DFT results

| Compound | Symmetry | Method | Im ε_inter at ħω = 3 eV | Im ε_inter at ħω = 5 eV |
|---|---|---|---|---|
| InZnZr6 | Pm-3, #200 | r²SCAN | 9.7 | 6.2 |